First-principles data

1. ordered In0.5Ga0.5AlS3 (space group R3): PBEsol+D3(BJ) (remark: doubtful: it includes the strain energy of another functional's geometry) alloy formation enthalpy from the R3c parent compounds GaAlS3 and InAlS3 4.523 meV per atom